First-principles data

- α-quartz SiO2 (P3221), N on O's site next to Zr on Si's site, charge +1, atom: Zr with 6 O at 1.91 to 2.66 Å and 1 N at 2.06 Å, part of the defect: r²SCAN ΔSCF (remark: such values missed their lab check, which had only other elements) Zr 3d core-level binding energy shift relative to substitutional Zr on the Si site in charge state 0 1.15 eV, initial-state Zr 3d binding-energy shift with respect to the Zr_Si defect with charge 0 1.55 eV, final-state component of the Zr 3d CLS (vs. Zr_Si with q = 0) -0.40 eV